Calculated properties

With r2SCAN+rVV10, we obtain for Ga3AsSe3 [Cm] a shear modulus μ of 29.0 GPa, a Young's modulus (Y) of 72.1 GPa, a lateral contraction ratio ν of 0.24, a ρ<sub>calc</sub> of 5.13 g/cm^3, a bulk modulus B of 46.3 GPa and a Ranganathan–Ostoja-Starzewski anisotropy index of 0.85.
Calculations on LiNb<sub>3</sub>O<sub>8</sub> [Cm, #8] with DFT (r2SCAN) yield a ΔE(VB1–VB2) of 0.29 eV.
With r2SCAN+rVV10, we obtain for C<sub>8</sub>H<sub>13</sub>NO<sub>6</sub> [P2<sub>1</sub>, #4] a volume of 7.8 Å3/atom.
Calculations on BaHfS<sub>3</sub> [P4/mbm, #127] with DFT (r2SCAN) yield a calculated minimum direct band gap of 1.38 eV and a calculated SOC-corrected band gap of 1.07 eV.